| Formula | Symmetry | System | Functional | Result |
|---|---|---|---|---|
| (11-20)-oriented Au4In2Sb surface | R-3m, no. 166 | 3.6 Å film | HSE06 hybrid DFT | WF 4.45 eV |
| Y8Sb3Te4S | R-3m | Sn substituting for Sb, 1 in 6 | MACE-MPA-0 (machine-learned potential) | energy of substitution 0.70 eV |
| (11-20)-oriented LaTlSeTe surface | R3m, no. 160 | 4.5 Å film | HSE06 hybrid DFT | E_vac − E_VBM 5.34 eV |
| Nb3WPt2Al6 | R3m, no. 160 | - | DFT (PBEsol) | ΔEf -0.58 eV per atom |